triclinic RuAs4 (space group P-1, No. 2) was studied in r2SCAN with spin–orbit coupling, where its spin-splitting energy ΔE (VB) equals 0.00 meV, its linear spin-splitting coefficient for holes equals 0.00 eV Å, its spin-orbit-induced spin splitting in the conduction band equals 0.00 meV and its conduction band spin splitting parameter αc equals 0.00 eV Å.
Rb2LiGaF6 (space group R-3m) was studied in r2SCAN with spin–orbit coupling, where its spin-splitting energy ΔE (VB) equals 0.00 meV, its linear spin-splitting coefficient for holes equals 0.00 eV Å, its spin-orbit-induced spin splitting in the conduction band equals 0.00 meV and its conduction band spin splitting parameter αc equals 0.00 eV Å.
monoclinic Rb3Nb2S11 (space group P21/c, No. 14) was studied in r2SCAN with spin–orbit coupling, where its spin-splitting energy ΔE (VB) equals 0.00 meV, its linear spin-splitting coefficient for holes equals 0.00 eV Å, its spin-orbit-induced spin splitting in the conduction band equals 0.00 meV and its conduction band spin splitting parameter αc equals 0.00 eV Å.
orthorhombic YVRh2Sb2 (space group Pmn21, No. 31) was studied in r2SCAN with spin–orbit coupling, where its spin-splitting energy ΔE (VB) equals 0.00 meV, its linear spin-splitting coefficient for holes equals 0.15 eV Å and its spin-orbit-induced spin splitting in the conduction band equals 19 meV.
ZrS3 (space group Cmcm) was studied in r2SCAN with spin–orbit coupling, where its spin-splitting energy ΔE (VB) equals 0.00 meV, its linear spin-splitting coefficient for holes equals 0.00 eV Å, its spin-orbit-induced spin splitting in the conduction band equals 0.00 meV and its conduction band spin splitting parameter αc equals 0.00 eV Å.
Within r2SCAN with spin–orbit coupling, trigonal AgCdScBr6 (space group P-31c, No. 163) is found to have a spin-splitting energy ΔE (VB) of 0.00 meV, a linear spin-splitting coefficient for holes of 0.00 eV Å, a spin-orbit-induced spin splitting in the conduction band of 0.00 meV and a conduction band spin splitting parameter αc of 0.00 eV Å.
tetragonal AgAlSe2 (space group P-4m2, No. 115) was studied in r2SCAN with spin–orbit coupling, where its spin-splitting energy ΔE (VB) equals 0.00 meV, its spin-orbit-induced spin splitting in the conduction band equals 0.00 meV and its conduction band spin splitting parameter αc equals 0.09 eV Å.
Within r2SCAN with spin–orbit coupling, CsAgZrS3 (space group P21/m) is found to have a spin-splitting energy ΔE (VB) of 0.00 meV, a linear spin-splitting coefficient for holes of 0.00 eV Å, a spin-orbit-induced spin splitting in the conduction band of 0.00 meV and a conduction band spin splitting parameter αc of 0.00 eV Å.
Within r2SCAN with spin–orbit coupling, monoclinic AuVO4 (space group Cc, No. 9) is found to have a spin-splitting energy ΔE (VB) of 210 meV and a spin-orbit-induced spin splitting in the conduction band of 43 meV.
Within r2SCAN with spin–orbit coupling, tetragonal BaAtF (space group P4/nmm, No. 129) is found to have a spin-splitting energy ΔE (VB) of 0.00 meV, a linear spin-splitting coefficient for holes of 0.00 eV Å, a spin-orbit-induced spin splitting in the conduction band of 0.00 meV and a conduction band spin splitting parameter αc of 0.00 eV Å.
Within r2SCAN with spin–orbit coupling, monoclinic CHLiO2 (space group C2/c, No. 15) is found to have a spin-splitting energy ΔE (VB) of 0.00 meV, a linear spin-splitting coefficient for holes of 0.00 eV Å, a spin-orbit-induced spin splitting in the conduction band of 0.00 meV and a conduction band spin splitting parameter αc of 0.00 eV Å.
Within r2SCAN with spin–orbit coupling, triclinic C13H15N3O8 (space group P-1, No. 2) is found to have a spin-splitting energy ΔE (VB) of 0.00 meV, a linear spin-splitting coefficient for holes of 0.00 eV Å, a spin-orbit-induced spin splitting in the conduction band of 0.00 meV and a conduction band spin splitting parameter αc of 0.00 eV Å.
trigonal CsRbNaAs (space group P-3m1, No. 164) was studied in r2SCAN with spin–orbit coupling, where its spin-splitting energy ΔE (VB) equals 0.00 meV, its linear spin-splitting coefficient for holes equals 0.00 eV Å, its spin-orbit-induced spin splitting in the conduction band equals 0.00 meV and its conduction band spin splitting parameter αc equals 0.00 eV Å.
monoclinic HgReO4Cl (space group C2/m, No. 12) was studied in r2SCAN with spin–orbit coupling, where its spin-splitting energy ΔE (VB) equals 0.00 meV, its linear spin-splitting coefficient for holes equals 0.00 eV Å, its spin-orbit-induced spin splitting in the conduction band equals 0.00 meV and its conduction band spin splitting parameter αc equals 0.00 eV Å.